Simulation summary

bare (0001)-oriented cobalt surface, surface Co atom (bonded to 9 Co, and to C of the adsorbate; 0.1 Å above the adsorbate-free surface's top heavy atom; one of 3 alike) beside intact adsorbed CO, areal coverage of 1.19 per square nanometer | r2SCAN+rVV10 | shortest bond length Co-Co: 2.45 Å | longest bond length Co-Co: 2.48 Å | bond length Co-C (to the adsorbate): 1.96 Å